Calculations on Ag2 Ba1 F5 (No. 12) with r2SCAN+rVV10 yield a volume of 14.8 Å^3/atom.

With DFT (r2SCAN), we obtain for Co5 Ir6 Ni1 (No. 71) a volume of 12.6 Å^3/atom.

With DFT (r2SCAN), we obtain for Ba3Al (Cmcm) a volume of 51.2 Å^3/atom.

With DFT (r2SCAN), we obtain for Co1 Nb1 Si1 (No. 129) a volume of 13.4 Å^3/atom.

Calculations on C16H21N3 (Cc) with r2SCAN+rVV10 yield a volume of 8.7 Å^3/atom.

Calculations on Co1 Ni5 (No. 123) with DFT (r2SCAN) yield a volume of 10.5 Å^3/atom.

Calculations on C2 Ga1 Mo4 Sn1 (No. 187) with DFT (r2SCAN) yield a volume of 14.0 Å^3/atom.

With DFT (r2SCAN), we obtain for Ir1 Pt2 Sc1 (No. 123) a volume of 15.4 Å^3/atom.

Calculations on F5 O1 Pm3 S1 (No. 6) with DFT (r2SCAN) yield a volume of 15.2 Å^3/atom.

Calculations on Ac1 As1 O3 (No. 11) with DFT (r2SCAN) yield a volume of 15.3 Å^3/atom.

With r2SCAN+U, we obtain for Ca1 Cl6 In1 Np1 (No. 163) a volume of 33.3 Å^3/atom.

With r2SCAN+rVV10, we obtain for At1 In1 (No. 63) a volume of 37.8 Å^3/atom.

With DFT (r2SCAN), we obtain for Ba3 In4 Pt4 (No. 71) a volume of 25.3 Å^3/atom.

Calculations on Co1 Mg1 O8 P2 Sr1 (No. 2) with r2SCAN+U yield a volume of 11.8 Å^3/atom.

Calculations on Al1 Fe1 Hf1 Pd1 (No. 216) with DFT (r2SCAN) yield a volume of 15.2 Å^3/atom.

Calculations on Ni1 Rh2 Sc4 Zn1 (No. 166) with DFT (r2SCAN) yield a volume of 16.8 Å^3/atom.

With DFT (r2SCAN), we obtain for Al3 Cu2 Pd1 (No. 123) a volume of 13.4 Å^3/atom.

With DFT (r2SCAN), we obtain for Ag4 Ba1 La3 (No. 123) a volume of 29.0 Å^3/atom.

Calculations on Na3FeSiO4(BO3) (P21/m) with r2SCAN+U yield a volume of 11.6 Å^3/atom.

Calculations on Cr1 Rh1 Se4 (No. 12) with r2SCAN+rVV10 yield a volume of 19.8 Å^3/atom.

Calculations on N1 P2 Sc6 (No. 14) with DFT (r2SCAN) yield a volume of 18.1 Å^3/atom.

With DFT (r2SCAN), we obtain for Cu2 La5 Zn1 (No. 140) a volume of 27.8 Å^3/atom.

With r2SCAN+U+rVV10, we obtain for Cl6 K1 Ni1 Sc1 (No. 149) a volume of 26.3 Å^3/atom.

Calculations on As3 Bi1 La2 (No. 44) with r2SCAN+rVV10 yield a volume of 29.0 Å^3/atom.

Calculations on As8 Hf5 Sc3 (No. 166) with DFT (r2SCAN) yield a volume of 19.9 Å^3/atom.

With DFT (r2SCAN), we obtain for Ca1 Ge2 Ni1 (No. 63) a volume of 18.2 Å^3/atom.

Calculations on Sr2ScAu3Sn4 (P-4m2) with DFT (r2SCAN) yield a volume of 25.6 Å^3/atom.

With r2SCAN+rVV10, we obtain for C8H2Ni2O6 (R3m) a volume of 23.8 Å^3/atom.

With r2SCAN+rVV10, we obtain for Br6 K1 Pb1 Pm1 (No. 163) a volume of 37.5 Å^3/atom.

With DFT (r2SCAN), we obtain for Mn4 Nb1 Ru1 (No. 216) a volume of 13.3 Å^3/atom.

With DFT (r2SCAN), we obtain for Cr2 O1 Se1 (No. 11) a volume of 15.3 Å^3/atom.

With DFT (r2SCAN), we obtain for Ni16 Y2 Zn1 (No. 160) a volume of 12.3 Å^3/atom.